Simulation summary

Crystal  Space group  Method  Result
InAu$_{2}$Ca$_{3}$  P4/mmm, No. 123  DFT (r2SCAN)  states at the Fermi level per eV per atom of its element (Ca 3d) 0.48; states at the Fermi level per eV per atom of its element (Au 5d) 0.046; states at the Fermi level per eV per atom of its element (In 5s) 0.051; states at the Fermi level per eV per atom of its element (In 5p) 0.68
C$_{18}$H$_{10}$F$_{2}$N$_{2}$O$_{4}$  P-1, No. 2  r2SCAN+rVV10  mean Bader charge (C) 0.37 e; mean Bader charge (H) 0.20 e; mean Bader charge (O) -1.18 e; mean Bader charge (N) -1.30 e; mean Bader charge (F) -0.68 e